Computed values

| formula | symmetry | case | method | result |
|---|---|---|---|---|
| tetragonal HfNi2ZnAl4 | I4/mmm | - | r²SCAN | G 87 GPa; Young's modulus E 214 GPa |
| orthorhombic MnO2 | Pbcn | - | r2SCAN+U | G 145 GPa; Young's modulus E 359 GPa |
| hexagonal Hf2PbC | P6_3/mmc | - | r²SCAN | G 82 GPa; Young's modulus E 205 GPa |
| cubic TmMgPt2 | Fm-3m | - | PBE | G 27.1 GPa; Young's modulus E 75 GPa |
| tetragonal EuCo2P2 | I4/mmm | - | r²SCAN | G 49 GPa |
| monoclinic CeRe5B4 | P2/m | - | r²SCAN | G 127 GPa; Young's modulus E 326 GPa |
| hexagonal BaPt2Cu3 | P6/mmm | - | r²SCAN | G 42 GPa; Young's modulus E 112 GPa |
| NiMoN2 | P63/mmc | - | r²SCAN | G 155.8 GPa; Young's modulus E 395 GPa |
| cubic ScPdPtGa | F-43m | - | PBE | G 23.5 GPa; Young's modulus E 67 GPa |
| Na5AgBi2 | Pmmn | - | r2SCAN+rVV10 | G 15 GPa; Young's modulus E 37 GPa |
| V2CN | R-3m | - | r²SCAN | G 196 GPa; Young's modulus E 478 GPa |
| tetragonal Ti4Nb3Sn | P4/mmm | - | PBE | G 35 GPa; Young's modulus E 97 GPa |
| orthorhombic Tl4PtS2Cl2 | Pbam | - | r²SCAN | G 7 GPa; Young's modulus E 20 GPa |
| hexagonal LaNi2 | P6/mmm | - | PBE | G 24 GPa; Young's modulus E 66 GPa |
| hexagonal CaAgPb | P6_3/mmc | - | r²SCAN | G 27 GPa; Young's modulus E 68 GPa |
| tetragonal V5C2N3 | I4/mmm | no spin | r²SCAN | G 200 GPa; Young's modulus E 496 GPa |